Computed values

crystal; case; theory; mean Bader charge of Er [e]; mean Bader charge of Hf [e]; mean Bader charge of Zr [e]; mean Bader charge of O [e]
Hf0.5Zr0.5O2:Er (Pca2₁, 6.25% cation-site substitution, 1.56% of O sites vacant for charge balance); (001) film, εxx = εyy = -2%, single SQS cell (Hf15Zr15Er2O63); r2SCAN+rVV10; 2.19; 2.72; 2.68; -1.36